## 1T-TiSe2 (P-3m1), -2.4% biaxial strain in the (0001) plane, other dimensions held
DFT (LDA) results
lowest optical-branch frequency at the BZ center (negative for an imaginary mode): 146.5 1/cm

## AgGaCl4 (C2/m)
MACE-MPA-0+D3(BJ) (machine-learned potential) results
lowest optical-branch frequency at the BZ center (negative for an imaginary mode): 27.57 1/cm

## tetragonal Ba2SeS (#123), +3.6% equibiaxial strain in (001)
rev-vdW-DF2 results
lowest optical-branch frequency at the BZ center (negative for an imaginary mode): 53.40 1/cm

## W2C (Pbcn), -1.6% uniaxial strain along [001]
PET-OMat-S (machine-learned potential) results
lowest optical-branch frequency at the BZ center (negative for an imaginary mode): 103.7 1/cm

## orthorhombic Pb3Si5 (#38)
MACE-MPA-0 (machine-learned potential) results
lowest optical-branch frequency at the BZ center (negative for an imaginary mode): 17.72 1/cm

## MnRhNiSi (F-43m)
PET-OMat-S (machine-learned potential) results
lowest optical-branch frequency at the BZ center (negative for an imaginary mode): 134.7 1/cm

## orthorhombic In2GaN2As (#44)
DFT-PBEsol results
lowest optical-branch frequency at the BZ center (negative for an imaginary mode): 84.32 1/cm

## wurtzite indium antimonide, -0.5% equibiaxial strain in (11-20)
MACE-MPA-0 (machine-learned potential) results
lowest optical-branch frequency at the BZ center (negative for an imaginary mode): 34.72 1/cm